Computed values

Q: What does r2SCAN+rVV10 give for a surface Hf atom (bonded to 6 O and F; 3.5 Å below the surface's top heavy atom; one of 2 alike) of a-HfO2 with F coverage of 6.7 nm⁻² (remark: one small patch, and a learned potential made the glass; the surface is metastable, as it has a lower form)?
A: The min. Hf-O bond distance is 2.05 Å, the max. Hf-O bond distance is 2.34 Å and the Hf-F bond distance is 2.09 Å.